DFT results

Si$_2$CN$_4$ (Aea2), Cl interstitial defect (Cl$_{\mathrm{i}}$); DFT-HSE06 (remark: a lower state may be missing; the host's gap may be too narrow; this method missed its lab check); donor level (+/0) above E$_v$ 1.21 eV; donor level (+/0) below E$_c$ 4.60 eV; acceptor level (0/−) above E$_v$ 1.78 eV; acceptor level (0/−) below E$_c$ 4.03 eV
nitrogen substituting for oxygen in amorphous InGaZnO$_4$ generated with a cooling rate of 3 K/ps, O site, original bond lengths Ga–O 1.85 Å, Zn–O 1.96 Å, In–O 2.16 and 2.38 Å; DFT-r2SCAN (remark: a learned potential made the glass; not checked against measurements, and a related check on crystals missed; one site in one model); transition level (+/−) above E$_v$ 0.30 eV
zinc blende SiC, H interstitial defect (H$_{\mathrm{i}}$), minimum-energy configuration at every charge state; DD-r2SCAN (remark: not checked against measurements); transition level (+/−) above E$_v$ 1.86 eV; dε(+1/-1)/dP, referenced to the VBM 2 meV/GPa; pressure derivative of the (+1/-1) level depth below the conduction-band minimum -4 meV/GPa
zinc blende Si$_{0.5}$Ge$_{0.5}$ (F$\bar{4}$3m), Pd-for-Si substitution (Pd$_{\mathrm{Si}}$), atomically ordered alloy, net magnetization 0 μB/cell (q = 0), 1 μB/cell (q = -1); DD-r2SCAN (remark: the same atoms are lower as another defect; the spin is unsure); acceptor level (0/−) above E$_v$ 0.70 eV; acceptor level (0/−) below E$_c$ 0.40 eV
β-Si$_3$N$_4$ (P6$_3$/m), Pt-for-Si substitution (Pt$_{\mathrm{Si}}$); DD-RSH-CAM (remark: spin-orbit coupling matters here, and is left out; less sure for a partly filled d or f shell); donor level (+/0) above E$_v$ 1.37 eV; donor level (+/0) below E$_c$ 5.52 eV; acceptor level (0/−) above E$_v$ 2.42 eV; acceptor level (0/−) below E$_c$ 4.46 eV; double acceptor level (−/2−) above E$_v$ 3.69 eV; double acceptor level (−/2−) below E$_c$ 3.19 eV
B3 AlAs, Ge-for-As substitution (Ge$_{\mathrm{As}}$); DFT-HSE06 (remark: not checked against measurements); acceptor level (0/−) above E$_v$ 0.45 eV; acceptor level (0/−) below E$_c$ 1.64 eV
N on O's site in amorphous In-Ga-Zn oxide (In:Ga:Zn = 1:1:2), at an O site originally bonded to Ga at 1.79 Å, Ga at 1.85 Å, Zn at 1.94 Å; DFT-r2SCAN (remark: a learned potential made the glass; not checked against measurements, and a related check on crystals missed; one site in one model); transition level (+/−) above E$_v$ 0.68 eV
wurtzite InN (P63mc), interstitial C; DD-RSH-CAM + a hydrogenic model with r2SCAN's band mass (remark: an unsure finite-size correction; a lower state may be missing; this method missed its lab check); transition level (4+/3+) above E$_v$ 0.60 eV; transition level (4+/3+) below E$_c$ 0.09 eV; triple donor level (3+/2+) above E$_v$ 0.63 eV; triple donor level (3+/2+) below E$_c$ 0.05 eV; double donor level (2+/+) above E$_v$ 0.66 eV; double donor level (2+/+) below E$_c$ 0.02 eV
zinc blende ZnSe, Al-for-Zn substitution (Al$_{\mathrm{Zn}}$); DD-RSH-CAM + a hydrogenic model with r2SCAN's band mass (remark: this method missed its lab check); donor level (+/0) above E$_v$ 3.06 eV; donor level (+/0) below E$_c$ 0.02 eV; vs observed: ZnSe (F-43m): defect level below the conduction band 25.7 meV (for Al, donor, Zn site), defect level below the conduction band 26.3 meV (for Al, shallow donor)
h-BN (P6$_3$/mmc), F interstitial defect (F$_{\mathrm{i}}$); DD-RSH-CAM (remark: a lower state may be missing; this method missed its lab check); donor level (+/0) above E$_v$ 0.39 eV; donor level (+/0) below E$_c$ 6.34 eV; acceptor level (0/−) above E$_v$ 1.55 eV; acceptor level (0/−) below E$_c$ 5.18 eV
rutile TiO$_2$ (P4$_2$/mnm), Pt-for-Ti substitution (Pt$_{\mathrm{Ti}}$); DFT-HSE06 (remark: spin-orbit coupling matters here, and is left out; less sure for a partly filled d or f shell; the host's gap is unsure); double donor level (2+/+) above E$_v$ 0.44 eV; double donor level (2+/+) below E$_c$ 2.96 eV; donor level (+/0) above E$_v$ 0.68 eV; donor level (+/0) below E$_c$ 2.73 eV
Cu_Mo in free-standing monolayer 2H-MoTe$_2$; r2SCAN+rVV10 + SOC (remark: its spin or shape changed in this method; such values missed their lab check); acceptor level (0/−) above E$_v$ 0.63 eV; acceptor level (0/−) below E$_c$ 0.40 eV; ε(0/-1) vs. vacuum -4.31 eV; double acceptor level (−/2−) above E$_v$ 1.26 eV; double acceptor level (−/2−) below E$_c$ -0.22 eV; ε(-1/-2) vs. vacuum -3.69 eV
ZB GaAs, B-for-Ga substitution next to a H interstitial defect (B$_{\mathrm{Ga}}$–H$_{\mathrm{i}}$), minimum-energy configuration at every charge state; DFT-HSE06; acceptor level (0/−) above E$_v$ 0.57 eV; dε(0/-1)/dP, referenced to the VBM -38 meV/GPa; pressure derivative of the (0/-1) level depth below the conduction-band minimum 156 meV/GPa
ordered Sc$_{0.125}$Al$_{0.875}$N (Cm), Mo-for-Al substitution (Mo$_{\mathrm{Al}}$), ordered alloy, Wyckoff position 2a, coordinated by 4 N at an average distance of 1.91 Å; r2SCAN with HSE06 band edges (remark: less sure for a partly filled d or f shell; the host's gap may be too narrow); double donor level (2+/+) above E$_v$ 2.06 eV; double donor level (2+/+) below E$_c$ 3.29 eV; donor level (+/0) above E$_v$ 3.59 eV; donor level (+/0) below E$_c$ 1.76 eV; acceptor level (0/−) above E$_v$ 4.07 eV; acceptor level (0/−) below E$_c$ 1.28 eV
monoclinic ZrO2 (P21/c), Ir on Zr's site; r2SCAN with HSE06 band edges (remark: spin-orbit coupling matters here, and is left out; less sure for a partly filled d or f shell; the host's gap may be too narrow); transition level (−/3−) above E$_v$ 4.11 eV; transition level (−/3−) below E$_c$ 1.10 eV
monoclinic HfO2 (P21/c), In on Hf's site next to a vacancy of O, on the O site with 3 Hf neighbours at a mean 2.08 Å, net spin 1 μB at charge 0 and 0 μB at charge -1; DD-r2SCAN (remark: one charge is never the lowest (negative U)); acceptor level (0/−) above E$_v$ 3.82 eV; acceptor level (0/−) below E$_c$ 2.76 eV
alpha-quartz SiO$_2$, Mg-for-Si substitution next to a H interstitial defect (Mg$_{\mathrm{Si}}$–H$_{\mathrm{i}}$), net magnetization 1 μB (q = 0), 0 μB (q = -1); DFT-HSE06; acceptor level (0/−) above E$_v$ 1.94 eV; acceptor level (0/−) below E$_c$ 5.89 eV
α-Al$_2$O$_3$, Rh-for-Al substitution (Rh$_{\mathrm{Al}}$); r2SCAN with HSE06 band edges (remark: less sure for a partly filled d or f shell; an unsure finite-size correction; the host's gap may be too narrow); transition level (2−/4−) above E$_v$ 7.78 eV; transition level (2−/4−) below E$_c$ 0.33 eV
cubic Y2O3 (Ia-3), N on O's site, in its lowest form at each charge; DFT-HSE06 (remark: not checked against measurements); acceptor level (0/−) above E$_v$ 2.44 eV; dε(0/-1)/dP, referenced to the VBM 7 meV/GPa; pressure derivative of the (0/-1) level depth below the conduction-band minimum 22 meV/GPa
diamond (C), substitutional Mg impurity (Mg$_{\mathrm{C}}$), minimum-energy configuration at every charge state; DD-r2SCAN; double acceptor level (−/2−) above E$_v$ 3.10 eV; dε(-1/-2)/dP, referenced to the VBM 2 meV/GPa; pressure derivative of the (-1/-2) level depth below the conduction-band minimum 3 meV/GPa
interstitial Mo solute atom in hydrogen-containing amorphous silicon nitride (SiN:H, 20% H), averaged over the lowest-energy site in each cell; r2SCAN+rVV10 on r2SCAN geometries (remark: not checked against measurements; the glass is a bond-switching model; the guest binds to a flaw of the glass in some cells; charge or spin leaves the guest in some cells; inside a band); transition level (4+/3+) above E$_v$ -0.53 eV
2H-MoS$_2$ (monolayer, free-standing), defect: CH_S; rev-vdW-DF2 (remark: a carrier spreads over the cell; such values missed their lab check); acceptor level (0/−) above E$_v$ 0.47 eV; acceptor level (0/−) below E$_c$ 1.26 eV; ε(0/-1) vs. vacuum -5.69 eV
diamond-cubic Ge (Fd-3m), Ag on Ge's site, net spin 1 μB at charge -2 and 0 μB at charge -3; DFT-r2SCAN (remark: one charge would lose its carrier to a band; this method missed its lab check); triple acceptor level (2−/3−) above E$_v$ 0.64 eV; triple acceptor level (2−/3−) below E$_c$ -0.20 eV
B-Nb$_2$O$_5$, Al interstitial defect (Al$_{\mathrm{i}}$); DFT-HSE06 (remark: a lower state may be missing; the host's gap is unsure; this method missed its lab check); triple donor level (3+/2+) above E$_v$ 3.62 eV; triple donor level (3+/2+) below E$_c$ 0.55 eV